Computed values

Q: What does r2SCAN give for Ti8AlSi3 [P422]?
A: The average formation energy E_f for a vacancy set is 2.09 eV.

Task: estimate the r2SCAN result for ErTmAu2 [Amm2].
Answer: average formation energy E_f for a vacancy set 1.69 eV

Q: What does r2SCAN give for Hf2GaAl [Amm2]?
A: The average formation energy E_f for a vacancy set is 2.25 eV.

Task: estimate the r2SCAN result for Zr2Ni3Si [P63/mmc].
Answer: average formation energy E_f for a vacancy set 1.47 eV